1. KLaHfZrO6 (space group Cm, #8): DFT (LDA) (remark: doubtful: it includes the strain energy of another functional's geometry) alloy formation enthalpy from the C2/m parent compounds KLaZr2O6 and KLaHf2O6 -0.229 meV per atom